Computed values

Within the learned potential PET-MAD, at its own relaxed structure and not DFT's, Ti2Cu2S (#38) is found to have a volume in a learned potential, at its own relaxed structure of 13.94 Å³ per atom, a formation energy in a learned potential, at its own relaxed structures of -0.562 eV per atom and an energy above rivals in a learned potential, at its own relaxed structures of 182 meV per atom.

Within r²SCAN+rVV10, Mn14Ni8Si7 (#225) is found to have a density of 6.59 g/cm³, an energy above competing phases of 66 meV/atom, a cohesive energy of 4.56 eV/atom and a states at Fermi level of 0.41 per eV per atom.

Within GGA-PBE, TmNiSi2 (#63) is found to have a formation energy of -0.82 eV per atom.

Within GGA-PBE, NaAcCl4 (#88) is found to have a net magnetic moment of 0.00 μB per atom.